Calculated properties

crystal & case & method & mean length of the Sn atom's bonds to the host (in the top atomic layer) [Å] & mean length of the Sn atom's bonds to the host (in the second atomic layer) [Å] & mean length of the Sn atom's bonds to the host (in the third atomic layer (between the dimer rows)) [Å] & mean length of the Sn atom's bonds to the host (in the third atomic layer (under a dimer row)) [Å] & mean length of the Sn atom's bonds to the host (in the fourth atomic layer (between the dimer rows)) [Å] & mean length of the Sn atom's bonds to the host (in the fourth atomic layer (under a dimer row)) [Å] \\
\hline
Si(001)-(2×1):H at +1.5% in-plane strain & neutral Sn atom on Si's site, periodic cell with a 2.44 nm² cross section & r²SCAN+rVV10 & 2.60 & 2.58 & 2.58 & 2.55 & 2.57 & 2.52 \\